Computed values

At the HISS level, CaNiSn [P4/nmm] shows a mean atomic volume of 23 A^3/atom.